## VSiC2 in P3m1, P substituting for Si (site 2 of 3), 1 in 12
r²SCAN+D3(BJ)+SOC results
density of states within about 0.4 eV of the Fermi level: 0.351 states/eV per atom

## Ta3SiGe4 in #215
PBEsol results
density of states within about 0.4 eV of the Fermi level: 0.746 states/eV per atom